Calculated properties

PBEsol run on NbVGe2Sb2 (P4mm), neutral Sb-on-V antisite, 24-atom cell, from the pure elements finished: defect formation energy = 4.27 eV
PBEsol run on NbMnAu2 (P4/mmm), neutral Au-on-Mn antisite, 32-atom cell, from the pure elements finished: defect formation energy = -0.29 eV
PBEsol run on Ge₇Si (Pm), neutral vacancy on the Ge sublattice (V_Ge) (site 4 of 7), 32-atom cell, Si-rich growth conditions finished: defect formation energy = 2.34 eV
SevenNet-0+D3(BJ) (machine-learned potential) run on BaZnO2 (Cmcm), neutral O interstitial, 32-atom cell, from the pure elements finished: defect formation energy = 0.36 eV
PBEsol run on InTi₃N₂ (P6₃/mmc), neutral Ti interstitial (Tiᵢ), 48-atom supercell, referenced to the pure elements finished: defect formation energy = 6.10 eV
PBEsol run on Al6As5Sb (Pmm2), neutral Sb-on-As antisite (site 2 of 3), 72-atom cell, from the pure elements finished: defect formation energy = 0.82 eV
vdW-DF2 run on Al₄Ti₂Sc (I4/mmm), neutral Ti antisite on the Sc site (Ti_Sc), 28-atom supercell, referenced to the pure elements (remark: doubtful: it includes the strain energy of another functional's geometry) finished: defect formation energy = 0.52 eV
HSE06 run on Ga₆LaCa₂ (P-31m), neutral vacancy on the Ga sublattice (V_Ga), 54-atom supercell, referenced to the pure elements (remark: doubtful: it includes the strain energy of another functional's geometry) finished: defect formation energy = 1.90 eV
BEEF-vdW run on Sc₅CSe₄ (I4/m), neutral vacancy on the Sc sublattice (V_Sc) (6-fold site), 30-atom supercell, referenced to the pure elements (remark: doubtful: it includes the strain energy of another functional's geometry) finished: defect formation energy = 1.63 eV
SevenNet-0 (machine-learned potential) run on ScIn2AlN4 (Amm2), neutral In vacancy, 32-atom cell, from the pure elements finished: defect formation energy = 6.00 eV
HSE06 run on GaNiRu₂Sc₄ (R-3m), neutral Sc antisite on the Ni site (Sc_Ni), 32-atom supercell, referenced to the pure elements (remark: doubtful: it includes the strain energy of another functional's geometry) finished: defect formation energy = 1.95 eV
r2SCAN run on Ga₄Pt₅Ba₂ (Fmmm), neutral vacancy on the Ba sublattice (V_Ba), 33-atom supercell, referenced to the pure elements finished: defect formation energy = 2.86 eV